Calculated properties

Crystal  Symmetry  Functional  Electron effective mass [m_e]
Rb5TlCl2Br4  Cm  PBEsol  0.60